Computed values

Within N12, the (110) surface of Rb4HfTe4 (I-42m) (5.2 Å film) is found to have an electron affinity of 1.72 eV.
Within rVV10, an isolated sheet of SrS2O6 (R3) (4L) (remark: doubtful) is found to have an electron affinity of 3.03 eV.